First-principles data

compound & space group & system & functional & remark & surface energy [J/m²] \\
\hline
PdTe & #160 & (11$\bar{2}$0) face, film 22.1 angstroms in thickness & HSE06 hybrid DFT & doubtful: it includes the strain energy of another functional's geometry & 0.34 \\
CaAg2GeS4 & I222 & (100) surface, 6.8 Å film & BEEF-vdW & doubtful: it includes the strain energy of another functional's geometry & 0.17 \\
TaCo2B4 & Immm & (001) surface, 6.2 Å film & r2SCAN meta-GGA & - & 2.80 \\
WO$_{2}$ & #225 & (110) face, film 5.2 angstroms in thickness & r2SCAN+rVV10 & doubtful: it includes the strain energy of another functional's geometry & 1.94 \\
CaRu4Sn6 & I-42m & (001) surface, 14.7 Å film & rMS-RPBEl & doubtful: it includes the strain energy of another functional's geometry & 1.42 \\
AuCu$_{3}$Al$_{2}$ & #141 & (001) face, film 23.0 angstroms in thickness & HSE06 hybrid DFT & doubtful: it includes the strain energy of another functional's geometry & 1.64 \\
Ba$_{2}$AuCu & #38 & (010) face, film 9.1 angstroms in thickness & HSE06 hybrid DFT & doubtful: it includes the strain energy of another functional's geometry & 0.50 \\
BaCuPS$_{4}$ & #82 & (100) face, film 13.5 angstroms in thickness & HSE06 hybrid DFT & - & 0.08 \\